First-principles data

With dielectric-dependent range-separated hybrid r2SCAN, we obtain for Y_Se in free-standing monolayer 2H-MoSe2 (remark: such values missed their lab check) a (+1/0) CTL above the VBM of 0.79 eV, a donor ionization energy (+1/0) of 1.65 eV, a charge-state transition energy E(+1/0) on the absolute vacuum scale of -5.20 eV, an acceptor ionization energy (0/−1) of 1.73 eV, a (0/−1) CTL below the CBM of 0.70 eV and a charge-state transition energy E(0/-1) on the absolute vacuum scale of -4.25 eV. Calculations on interstitial copper (Cu_i) in zinc-blende gallium monophosphide (F-43m, No. 216) (charge +1) with hybrid DFT (HSE06) yield a direction-independent on-site spring constant k of copper of 2.9 eV/Å². With DFT (r2SCAN), we obtain for Ni4LuB (P6/mmm, No. 191) (remark: not checked against measurements) a contribution of open sheets to the total Fermi surface area of 90 %, a fraction of the total Fermi surface area in closed hole pockets of 5 % and a relative Fermi surface area of closed electron-like pockets of 5 %. With ωB97X-D3(BJ), we obtain for gaseous ReO⁻ (quintet, anion of: rhenium monoxide) a Hirshfeld charge of the rhenium atom of -0.50 e, a Hirshfeld charge of the oxygen atom of -0.50 e, a spin population (Hirshfeld) of the rhenium atom of 3.75 and a spin population (Hirshfeld) of the oxygen atom of 0.25. With HSE06 ΔSCF on r2SCAN+rVV10 geometries, we obtain for an O atom (in C4H12HfO4; bonded to C and Hf; accepting an H bond from N) of reacted Hf(OMe)4 (turned into C4H12FHfO4 (with F from the slab, on Si)) on β-Si3N4(0001) with 6.0 F and 6.0 NH per nm² (coverage 0.67 per nm²) (remark: its lab check passed, but had no case like this; other products may be lower) an O 1s core-level binding energy (CLBE, from the surface's pre-adsorption vacuum level, aligned to one measured peak) of 536.51 eV. With ωB97X-D3(BJ), we obtain for gaseous W(C2H4)(CO)5⁺ (doublet, cation of: pentacarbonyl(ethylene)tungsten) a lowest integrated Hirshfeld spin density on a single carbonyl ligand of 0.00 and a max Hirshfeld ρ_spin on one CO ligand of 0.13. Calculations on oxygen vacancy (V_O) close to the interface between amorphous Al2O3 and amorphous InGa3Zn2O8 (0.3 Å into the amorphous InGa3Zn2O8 from interface 1, at a site bonded to 1 Al + 1 Ga + 1 Zn) with HISS (remark: one site in one model; a metastable level in HSE06; not converged with the cell's size; the same calculation in HSE06 missed its lab check) yield an ε(+1/0) − E_VBM, a-InGa3Zn2O8 of 2.69 eV. Calculations on C (Fd-3m) (in uniaxial strain normal to (100), lateral lattice held) with HSE06 on r2SCAN geometries (remark: not checked against measurements; in r2SCAN an instability sets in before the peak) yield an estimated ideal uniaxial strength with fixed lateral dimensions (stress at the r2SCAN peak strain) of 254.3 GPa. With r2SCAN+rVV10, we obtain for polar o-ZrO2 co-doped on the cation sublattice with La (6.25%) and W (3.12%) (stress-free, one quasi-random Zr29La2WO64 cell) a density of 6.194 g/cm³ and an effective polar vibrational mode frequency of 287 1/cm. With r2SCAN ΔSCF on r2SCAN+rVV10 geometries, we obtain for an O atom (bonded to C, and to 2 Ru of the surface) of intact adsorbed HCHO on Ru(0001) (clean surface) (coverage 0.99 per nm²) an EB(O 1s) (EF = 0, calibrated to one experimental line) of 530.55 eV. Calculations on the reaction O-H* + HfCl4 → O-HfCl3* + HCl at a full inhibitor layer of pyridine (bound by pyridine + H* → C5H6N*; 1.4 per nm²) on non-crystalline TiO2 with 4.1 surface OH groups per square nanometer (1.46 nm² cell, gas at 10 Pa) with transition-state theory on r2SCAN+rVV10 (remark: not checked against measurements; from a constrained structure, not a true saddle; includes a rearrangement of the surface; one patch of a glass that a learned potential made; the reference layer relaxed to a lower form; with estimated vibrations) yield an Arrhenius activation energy of the surface reaction starting from the adsorbed state at 250 °C of 0.27 eV, a log₁₀ of the Arrhenius prefactor for the surface reaction starting from the adsorbed state, in s⁻¹, at 250 °C of 13.1, a log10 k_fwd (k_fwd in s⁻¹, adsorbed reactant) at 250 °C of 10.5 and a log10 γ (γ = reaction probability per collision) at 250 °C of 0.0. Calculations on a Zn atom (bonded to 4 O; 3.84 Å from the defect) at an O vacancy (charge +2; the missing O was bonded to 2 In and 2 Zn; nearest metals Zn at 2.0 Å, In at 2.4 Å, In at 2.4 Å, Zn at 3.0 Å and Ga at 3.4 Å) in amorphous indium gallium zinc oxide with an atomic ratio of In:Ga:Zn = 1:1:2 with HSE06 on r2SCAN geometries (remark: such values missed their lab check; a learned potential made the glass; includes a lasting rearrangement of the glass) yield an electric quadrupole interaction constant C_Q(⁶⁷Zn) of -10.7 MHz. With hybrid DFT (HSE06), we obtain for V_O near the a-Al2O3/bixbyite-In2O3(001) interface (1.9 Å into the amorphous Al2O3 from interface 2, at a site bonded to 3 Al) (remark: one site in one model) an integrated spin density in charge state +1 of 1 μB, a closest Al–Al distance across the vacancy at charge +1 of 2.82 angstrom and a max. Hirshfeld spin per atom (Al, q = +1) of 0.37 μB. Calculations on aluminum incorporated on the magnesium sublattice (Al_Mg) in periclase (magnesium monoxide) (with the pure elements as reservoirs) with rev-vdW-DF2 with HSE06 band edges (remark: not checked against measurements) yield a formation energy with the Fermi level at midgap of -0.42 eV and a most stable charge state with the Fermi level at midgap of 1 e. With r2SCAN+rVV10, we obtain for PhSH adsorbed on bare Cu(111) (coverage 1.14 per nm², intact) an E_def(surface) of 0.05 eV, an adsorbate preparation energy of 0.02 eV, an interaction energy between the distorted adsorbate and distorted surface of -1.23 eV and a nonlocal dispersion component of E_ads of -0.61 eV. With r2SCAN ΔSCF, we obtain for an aluminum–oxygen defect pair (Al_Ge–O_i) in diamond-cubic germanium (at the measured lattice, charge -1, atom: Al with 1 O at 1.69 Å and 3 Ge at 2.41 to 2.43 Å, part of the defect) (remark: such values missed their lab check, which had only other elements; one k-point can split like atoms by about 0.3 eV) an Al 2p BE shift referenced to the aluminum-on-germanium defect with charge -1 of -0.12 eV, an initial-state term of ΔEB(Al 2p) (reference: Al on the Ge site, defect charge -1) of -0.43 eV and a final-state contribution to the Al 2p core-level shift relative to Al on the Ge site in charge state -1 of 0.31 eV.